| compound | space group | theory | remark | heat of formation [eV per atom] |
|---|---|---|---|---|
| ordered SrGa0.5Al0.5 | R3m | r2SCAN+D3(BJ) | - | -0.37 |
| Mg2Zn5S7 | R3m | PET-OMat-S (machine-learned potential) | - | -0.98 |
| AgInP2Se5S | P1 | SevenNet-0+D3(BJ) (machine-learned potential) | - | -0.26 |
| TaTiMo2Si4 | Pm | LDA+SOC | doubtful: it includes the strain energy of another functional's geometry | -0.49 |
| InSbO4 | C2/m | r²SCAN | - | -1.58 |
| ZrRuRh2B | P4/mmm | HSE | doubtful: it includes the strain energy of another functional's geometry | -0.85 |
| Lu3GeS2 | P-3m1 | GGA-PBEsol | - | -1.60 |
| ordered Ga2Sb0.5As0.5Bi | I-4 | r2SCAN+D4 | doubtful: it includes the strain energy of another functional's geometry | -0.14 |
| Ba2AuAs | Fm-3m | PBEsol+D3 | - | -0.99 |
| LiFeHf2O6 | R3 | r2SCAN+rVV10 | - | -2.97 |
| TaNbCu2Si4 | P4mm | optPBE-vdW | - | -0.31 |
| L12 PtPd3 | - | PET-OMat-S (machine-learned potential) | - | -0.04 |
| Au2ZnSiS2Te2 | C2 | PET-OMat-S (machine-learned potential) | - | -0.24 |
| Ni2GeS4 | I-42m | HSE | doubtful: it includes the strain energy of another functional's geometry | -0.17 |
| Zn2SnSeS3 | Cm | GGA-PBEsol | - | -0.58 |
| KCoSe2 | R3m | RPA@r2SCAN | - | -0.69 |